Simulation summary

When a DyBrF2(0001) slab [R-3m] is calculated with r2SCAN+rVV10 (remark: 4f levels left out), the IP is 7.94 eV.

We ran r2SCAN+U on the (01-12) surface of Cr2O3 [R-3c] and found that its IP is 5.43 eV.

We ran r²SCAN on a Bi2TeO6(131) slab [Cmce] and found that its IP is 6.81 eV.

When a ZnBa3O4(010) slab [Cmc2_1] is calculated with r²SCAN, the IP is 2.97 eV.

When a GaCdSbTe(010) slab [Pca2_1] is calculated with r2SCAN+rVV10, the IP is 4.92 eV.

We ran r²SCAN on a VPtO4(100) slab [I4_1md] and found that its IP is 6.30 eV.

When a ZnGeTeO6(0001) slab [P312] is calculated with r2SCAN+rVV10, the IP is 7.92 eV.

We ran r²SCAN on a wurtzite lithium bromide(10-10) slab [P6_3mc] and found that its IP is 7.38 eV.

We ran r2SCAN+rVV10 on a CuAu-ordered GaInP2(112) slab [P-4m2] and found that its IP is 5.47 eV.

When an InMg2AgS4(110) slab [Pmn2_1] is calculated with r²SCAN, the IP is 6.12 eV.

We ran r2SCAN+rVV10 on a SnGd2I2(0001) slab [R-3m] and found that its IP is 4.37 eV.

When the (001) surface of stannite Cu2CdSnS4 [I-42m] is calculated with r²SCAN, the IP is 5.13 eV.